First-principles data

| crystal | space group | method | remark | energy of mixing ΔE<sub>mix</sub> (reference states: Cu<sub>2</sub>O and Ag<sub>2</sub>O, both in space group Pn-3m) [meV per atom] |
|---|---|---|---|---|
| orthorhombic AgCuO | Cmme | DFT-LDA | doubtful: it relaxed to a cell whose proportions differ from the given one's by over 8% | -32.22 |
| rhombohedral Ag<sub>3</sub>CuO<sub>2</sub> | R-3m | WC | doubtful: it includes the strain energy of another functional's geometry | -21.00 |
| Cu3AgO2 | R-3m | MACE-MPA-0 (machine-learned potential) | doubtful: the cell and its end members may not have kept one structure | -25.31 |